Simulation summary

vacuum-separated HfO2 (100) slab containing 6 cation planes and constructed from the nonpolar orthorhombic structure (space group Pbcn), hkl in the 4.9 × 5.7 × 5.2 Å cell setting, 2 H2O/30 Å² adsorbed on each face by r²SCAN+rVV10 (remark: not checked against measurements) -> average bond length d_avg of surface O coordinated to 3 metal atoms 2.10 Å, mean net Bader charge of surface O coordinated to 3 metal atoms -1.33 e, average bond length of surface OH bonded to 1 metal atom 2.00 Å, average Bader charge on surface OH species coordinated to 1 metal atom -0.67 e, average bond length of surface OH bridging 2 metal atoms 2.11 Å, mean Bader charge of surface μ_2-OH -0.67 e
a free-standing (-111) film of 5 cation layers cut from monoclinic (P21/c) Hf0.5Zr0.5O2, Hf and Zr in alternate planes, with 4 × (O replaced by 2 F) on each face per 44 Å² cell by r²SCAN+rVV10 (remark: not checked against measurements) -> mean d(M–O_3c) on the higher-E_vac face 2.07 Å, average partial charge (Bader) of O with cation coordination number 3 at the higher-vacuum-level termination -1.28 e, mean d(M–O_4c) on the higher-E_vac face 2.22 Å, average partial charge (Bader) of O with cation coordination number 4 at the higher-vacuum-level termination -1.34 e
free-standing (211) slab of antipolar orthorhombic (Pbca) ZrO2 with 5 cation layers, hkl in the 10.1 × 5.3 × 5.1 Å cell setting, 4 H2O/91 Å² adsorbed on each face by r²SCAN+rVV10 (remark: not checked against measurements) -> average bond length d_avg of surface O coordinated to 3 metal atoms 2.16 Å, mean net Bader charge of surface O coordinated to 3 metal atoms -1.32 e, average bond length d_avg of surface O coordinated to 4 metal atoms 2.19 Å, mean net Bader charge of surface O coordinated to 4 metal atoms -1.34 e, average bond length of surface OH bonded to 1 metal atom 2.09 Å, average Bader charge on surface OH species coordinated to 1 metal atom -0.68 e